compound	case	functional	remark	result
(Mg, Ti)-codoped w-AlN with Mg on 8.33% and Ti on 8.33% of cation sites	(0001) film under 0% biaxial strain, one quasirandom Al$_{40}$Mg$_{4}$Ti$_{4}$N$_{48}$ supercell, lowest of the unconstrained polarization-reversal paths found, 48 f.u. reversed	DFT (PBEsol)	not checked against measurements	activation barrier for ferroelectric switching 77.2 meV per formula unit
Pca2_1 ZrO$_{2}$ (001) slab in vacuum (6 cation layers)	bulk P ∥ c, clean slab, +/− faces set by P as cut	r2SCAN+rVV10	not checked against measurements; the film left that phase as it relaxed, and what it became depends on the search; the k-mesh can miss a band edge	ionization energy at the positive polar face 7.46 eV; E$_{vac}$ − E$_{VBM}$ at the negative polar surface 7.46 eV; electron affinity E$_{vac}$ − E$_{C}$ on the side with positive bound polarization charge 3.33 eV; electron affinity E$_{vac}$ − E$_{C}$ on the side with negative bound polarization charge 3.33 eV; calculated E$_{gap}$ (counting any surface states) 4.14 eV
Co/Si-terminated CoSi(100) with one Si atom in the outermost plane replaced by Sn	-	rev-vdW-DF2	this method missed its lab check on pure metals; the clean slab may be magnetic	substitutional defect formation energy with chemical potentials from solid α-Sn and solid Si 0.23 eV
a-SiO$_{2}$ (4.1 OH/nm²)	reaction O-H* + Ge2H6 → O-GeH2(GeH3)* + H2, 1.45 nm² periodic slab model	r2SCAN+rVV10	not checked against measurements; one patch of a glass that a learned potential made; the slab has a lower form	adsorbed-product state energy with respect to the isolated reactants -0.39 eV; reaction energy from the separated reactants to the separated products -0.38 eV; product desorption energy 0.01 eV